a vacuum-separated Hf0.5Zr0.5O2 (101) slab containing 8 cation planes and constructed from the non-centrosymmetric orthorhombic structure (space group Pca2_1) (polar axis c, Hf and Zr in alternate planes, with 2 H2O taken up on each face per 37 Å² cell) was studied in LDA on r2SCAN+rVV10 geometries (remark: not checked against measurements; it may have no barrier to the lower form; sensitive to the arrangement of H; only metastable), where its vacuum level on the side the polarization points toward minus that on the opposite side equals -2.76 eV.

V_O in a-In-Ga-Zn-O (In:Ga:Zn = 2:1:2) (161-atom sample no. 4) was studied in HISS (remark: a learned potential made the glass; not checked against measurements; corrected for the glass's own relaxation), where its effective long-range hopping barrier with the deepest site as energy zero, charge +2 equals 1.59 eV.

the reaction SiClI3* → SiClI2* + I* on Co/Si-terminated CoSi(100) was studied in harmonic transition-state theory on rev-vdW-DF2 (remark: this method missed its lab check on barriers; an adsorbate has partly split), where its log10 of the forward rate constant in s⁻¹ at 200 °C equals 11.9, its log10 of the forward rate constant in s⁻¹ at 300 °C equals 11.9 and its log10 of the forward rate constant in s⁻¹ at 400 °C equals 12.0.

Within RPBE + Boltzmann transport with electron-phonon scattering, ScAu2 [I4/mmm] (remark: the same calculation in r2SCAN missed its lab check on Hall coefficients for a constant mean free path) is found to have a low-field Hall coefficient R_0 for H ∥ a at T = 295 K of -1.78 ×10⁻¹⁰ m³/C, a weak-field ordinary Hall constant at 295 K for a c-axis field (positive if hole-like) of 2.85 ×10⁻¹⁰ m³/C and a 295 K ordinary Hall coeff. (low field, avg. over directions, − for electrons, + for holes) of -0.240 ×10⁻¹⁰ m³/C.

Within RPBE//rev-vdW-DF2, the reaction H2O* + Cl* → HCl* + OH* on Rh(111) precovered with 6.0 Cl per nm² (1.01 nm² cell) (remark: the barrier may be too high, as the path starts above the reactants' lowest state; the clean surface's value is doubtful; the top lies below the separated reactants or products) is found to have a ΔΔE_TS (covered − clean, each vs. gas phase) of 0.38 eV.

F occupying the oxygen site in a-InGaZnO4 (at an O site originally bonded to Zn at 1.92 Å, Zn at 1.95 Å, In at 2.09 Å, Zn at 2.22 Å, Fermi level at the conduction band minimum, against ½F2 and ½O2) was studied in HSE06 (relaxed in HSE06) (remark: a learned potential made the glass; not checked against measurements; one site in one model), where its formation energy in charge state +1 equals -1.07 eV.

Within RPBE//rev-vdW-DF2, the reaction cyclo[CCCHCHCH]* → CCHCHCHC* on Mo(110) (remark: not checked against measurements) is found to have a ΔE_rxn (species adsorbed separately) of -0.44 eV.

Tetraisopropoxohafnium adsorbed on a full inhibitor layer of bis(dimethylamino)dimethylsilane (bound by SiMe2(NMe2)2 → SiC4H12N* + C2H6N*; 1.3 per nm²) on clean (110) surface of tungsten (1.48 nm² cell) was studied in transition-state theory on rev-vdW-DF2//r2SCAN+rVV10 (remark: not checked against measurements; with estimated vibrations), where its log10 of the molecular desorption rate constant in s⁻¹ at 150 °C equals 11.4.

CCHOH* → CCHO* + H* on Ru(0001) was studied in RPBE//rev-vdW-DF2 (remark: not checked against measurements), where its ΔE_rxn (species adsorbed separately) equals 0.04 eV.

Within HSE06 on r2SCAN geometries (VASP), Si_As at the ISF on the (111) plane in indium arsenide [F-43m] (charge -1, relative to its site in the bulk on the polar fault's lower-energy side) (remark: not checked against measurements; uncertain by about 0.005 eV from the potential step across the fault) is found to have a segregation energy E_seg (negative if favourable) in locally hexagonal stacking, 0.4 Å from the fault centre on the anion-face side of 0.029 eV, a segregation energy in a hexagonally stacked layer 3.1 Å from the fault centre towards the cation face of 0.037 eV and a site energy E_site in cubic (ABC) stacking at a distance of 4.0 Å from the central plane of the fault in the anion-face direction of 0.006 eV.

Within ωB97X-D3(BJ), the transition state of the gas-phase reaction Al(CH3CH(CH3)O)(CH3)2 + cyclo[OSiH2OSiH2OSiH2OSiH2] → Al(OSiH2OSiH2OSiH2OSiH2CH3)(CH3CH(CH3)O)(CH3) (singlet path; second reactant: a molecular model of a siloxane ring of four Si; surface modeled: silica) is found to have an abs(ν_imag) of 158 cm-1, a d(Al–Si) of the additional bond between the reactants of 2.64 Å, an Al–Si Mayer BO (additional inter-reactant bond) of 0.19 and a Σq_Hirshfeld (atoms of reactant 1) of 0.16 e.

Within rev-vdW-DF2, SiI3 adsorbed at the Ni-terminated (100) face of δ-Ni2Si, with axes b < a < c (remark: some starts fell apart, so it may be short-lived) is found to have a net QTAIM charge on the adsorbate of 0.01 e, a work function change upon adsorption at one adsorbate per 1.05 nm² of -0.07 eV and a highest adsorbate normal-mode frequency (harmonic approximation) of 385 cm-1.

Within LAK on r2SCAN geometries, an H atom (of a hydroxyl; nearest O at 0.985 and 1.76 Å; its O has In at 2.06 Å (which has 6 O), In at 2.17 Å (6 O)) at interstitial H (charge -1; as a hydroxyl; nearest metals In at 2.5 Å, In at 2.6 Å, In at 2.6 Å, Ga at 2.9 Å and In at 3.0 Å) in amorphous In-Ga-Zn oxide (In:Ga:Zn = 1:2:1) (remark: such values missed their lab check, which had only other elements; a learned potential made the glass; it may ionize in a larger cell; metals trap two of the electrons, and in HSE06 such forms are almost never as stable as charge +1; includes a lasting rearrangement of the glass) is found to have a C_Q(²H) of 0.228 MHz and an EFG asymmetry parameter η of 0.10.

polar orthorhombic (Pca21) HfO2 with La on 3.12% of the cation sites and Ta on 3.12% of the cation sites (stress-free, one quasi-random Hf30LaTaO64 cell) was studied in r2SCAN+rVV10, where its CN_eff(La) equals 6.8, its mean bond length around La equals 2.360 Å, its CN_eff(Hf) equals 6.7, its mean bond length around Hf equals 2.132 Å, its CN_eff(Ta) equals 6.6 and its mean bond length around Ta equals 2.048 Å.

Within scalar-relativistic r2SCAN, a single gas-phase pair of neutral F and W atoms (lowest electronic state found) is found to have an E_HOMO at R = 1.1 Å of -3.85 eV, an E_HOMO at R = 1.2 Å of -3.71 eV, an E_HOMO at R = 1.3 Å of -3.71 eV, an E_HOMO at R = 1.4 Å of -3.80 eV, an E_HOMO at R = 1.5 Å of -4.19 eV and an E_HOMO at R = 1.6 Å of -3.78 eV.

Zn on Al's site in YAl3N4 [Cm] (an ordered alloy, on the 2a site with 4 N neighbours at a mean 1.96 Å, with the pure elements as reservoirs) was studied in r2SCAN with HSE06 band edges (remark: not checked against measurements), where its midgap formation energy equals 2.85 eV and its most stable charge state with the Fermi level at midgap equals -1 e.

An ordered monolayer of the thiol C8H18S (R-SH → RS* + ½ H2, R = octyl) on bare Co(0001) (3.81 molecules per nm², 1 per cell) was studied in rev-vdW-DF2 (remark: not checked against measurements), where its grafting energy per molecule from the vapour onto the ungrafted surface (favourable when negative) equals -2.32 eV, its ΔE_rxn per unit area (vs uncoated surface + gas, negative if exothermic) equals -8.8 eV/nm² and its φ (uncoated substrate) equals 5.22 eV.

the gas-phase reaction LaCp2Br → LaCp2 + Br was studied in a collision-limit estimate on PBE0-D3(BJ) (remark: not checked against measurements), where its log10 of an upper bound on the high-pressure rate constant in s⁻¹ at 200 °C equals -35.0, its log10 of an upper bound on the high-pressure rate constant in s⁻¹ at 300 °C equals -26.2 and its log10 of an upper bound on the high-pressure rate constant in s⁻¹ at 400 °C equals -19.9.

Within LAK on r2SCAN geometries, a Zn atom (bonded to 4 O; 2.38 Å from the defect) at interstitial H (charge -1; as a hydroxyl; nearest metals Zn at 2.4 Å, Zn at 2.4 Å, Zn at 2.6 Å, In at 2.6 Å and In at 2.7 Å) in amorphous oxide with a metal composition of In:Ga:Zn = 3:1:2 (remark: such values missed their lab check; a learned potential made the glass; it may ionize in a larger cell; metals trap two of the electrons, and in HSE06 such forms are almost never as stable as charge +1) is found to have a C_Q(⁶⁷Zn) of 11.4 MHz.

the gas-phase dissociative ionization e⁻ + MoO2Cl(OMe) → MoO2(OMe)⁺ + Cl + 2 e⁻ was studied in CCSD(T)//ωB97X-D3(BJ) (remark: not checked against measurements; some of this molecule's thresholds have a large triples correction), where its thermochemical reaction threshold ΔE(0 K) equals 12.82 eV.

the aqueous half-reaction [AsO2(OH)2]⁻ + 2 H⁺ + 2 e⁻ ⇌ [AsO(OH)2]⁻ + H2O was studied in ωB97M-V/SMD//B3LYP-D4 with no outer waters (remark: this method missed its lab check; the method's mean absolute error on like measurements is 0.49 V), where its standard electrode potential relative to the standard hydrogen electrode (SHE) equals 0.35 V.

A surface O atom (bonded to 3 Hf, and to Hf of the adsorbate; 1.3 Å below the adsorbate-free surface's top heavy atom) beside the adsorbed product of the step O-Hf(NEtMe)3* + H2O → O-Hf(NEtMe)2(OH)* + HNEtMe (earlier: Hf(NEtMe)4 binds at O-H and loses NEtMe as HNEtMe) on hydroxylated monoclinic HfO2 (-111) facet with 2.3 terminal OH and 2.3 μ-OH groups per nm² (coverage 0.76 per nm²) was studied in r2SCAN on r2SCAN+rVV10 geometries (remark: the product may have lower forms), where its O Bader charge (ground state) equals -1.36 e and its final-state Bader charge of O, including the core-hole charge equals -0.83 e.

A Li-on-Al substitution (Li_Al) in copper dialuminide [I4/mcm] (rich limits set by the pure elements or spontaneous vacancies, ignoring other compounds) was studied in PBEsol on r2SCAN geometries (remark: not checked against measurements), where its defect formation energy of dissolved Li, Cu-rich chemical potentials, bulk Li reference equals -0.12 eV and its defect formation energy of dissolved Li, Al-rich chemical potentials, bulk Li reference equals 0.14 eV.

the gas-phase transition state en route from RuOF4 and NH3 to the addition product Ru(NH2)(OH)F4 (singlet path) was studied in ωB97X-D3(BJ) (remark: spin-contaminated), where its H···N separation in the bond undergoing cleavage equals 1.51 Å, its Mayer bond index of the breaking H···N bond equals 0.25, its r_Ru–N (forming bond) equals 2.03 Å, its Ru–N Mayer bond order (forming bond) equals 0.88, its r_H–O (forming bond) equals 1.10 Å and its H–O Mayer bond order (forming bond) equals 0.66.

the reaction (CH3)2NNH2* → N(CH3)2* + NH2* on Hf/N-terminated HfN(100) was studied in rev-vdW-DF2 (remark: this method missed its lab check; the program warned about an electronic state), where its reaction barrier measured from the adsorbed reactant equals 0.25 eV and its apparent activation barrier, referenced to the gas-phase reactant equals -1.18 eV.

MoBr3* on Si-terminated Mo3Si(110) was studied in r2SCAN+rVV10//rev-vdW-DF2 (remark: the same calculation in rev-vdW-DF2 missed its lab check on binding energies), where its ΔG_ads (harmonic approximation, 200 °C, 10 Pa) equals -2.83 eV, its ΔG_ads (harmonic approximation, 300 °C, 10 Pa) equals -2.53 eV and its ΔG_ads (harmonic approximation, 400 °C, 10 Pa) equals -2.25 eV.

tetragonal P42/nmc ZrO2 with Y substituting 12.5% of the cation sites and F substituting 6.25% of the anion sites (stress-free, one quasi-random Zr28Y4O60F4 cell) was studied in HSE06 on r2SCAN+rVV10 geometries (remark: the same calculation in r2SCAN+rVV10 missed its lab check), where its relative energy (polar Pca2_1 phase = 0) equals 14.8 meV per formula unit.

boron-doped wurtzite Al0.67Sc0.33N (16.7% of cation sites) ((0001) film at +2% biaxial strain, one quasi-random Al24Sc16B8N48 cell, lowest unconstrained path found for polarization reversal in 48 formula units) was studied in LDA (remark: not checked against measurements), where its switching barrier E_b equals 56.3 meV per formula unit.

The reaction SiH2Cl2(g) → SiHCl2* + H* (dissociative adsorption) at the two atoms of one dimer (bare Ge and bare Ge) on bare Si(001)-2×1 surface (2.36 nm² cell) was studied in RPBE//r2SCAN+rVV10 (remark: not checked against measurements), where its E_ads before reaction (negative = bound) equals 0.08 eV and its E_rxn (product vs. separated reactants) equals -0.90 eV.

rocksalt Al0.67Sc0.33N co-doped with 4.17% Mg on the cation sublattice and 4.17% O on the anion sublattice (stress-free, one quasi-random Al30Sc16Mg2N46O2 cell) was studied in r2SCAN+rVV10, where its mean Bader net atomic charge on aluminum equals 2.52 e, its mean Bader net atomic charge on scandium equals 1.90 e, its mean Bader net atomic charge on magnesium equals 1.72 e, its mean Bader net atomic charge on nitrogen equals -2.31 e and its mean Bader net atomic charge on oxygen equals -1.68 e.

Within r2SCAN+rVV10 with HSE06 band edges, a B-on-Ge substitution (B_Ge) in cristobalite-like germanium diselenide [I-42d] (in the growth that favours it most, with chemical potentials relative to the elements of -0.44 eV for B and -0.84 eV for Ge) (remark: not checked against measurements) is found to have a formation energy at the VBM for charge state +1 of 0.64 eV, a formation energy at the VBM for charge state -1 of 1.38 eV and a midgap formation energy of 0.19 eV.

Within ωB97M-V/SMD//B3LYP-D4 with 12 explicit outer waters, the reaction of [Zn(H3SiO4)(H2O)5]⁺ with H3SiO4⁻ in water yielding dissolved [Zn(H3SiO4)2(H2O)3] plus 2 H2O (ligand, in any protonation state: silicate) (remark: this method missed its lab check; the method's mean absolute error on like measurements is 1.8 log units) is found to have a log₁₀ K_bind (25 °C) of 2.8 and a standard Gibbs free energy of reaction at 25 °C of -16.2 kJ mol⁻¹.